First-principles data

We ran B3LYP-D4/C-PCM with no outer waters on [GeF(OH)5]2− in water (S = 0 state in an octahedral environment) and found that its O–H distance for the bond involving the most positive hydrogen atom is 0.968 Å, its zero-point energy correction is 177.9 kJ/mol and its number of atoms directly bonded to the germanium atom is 6.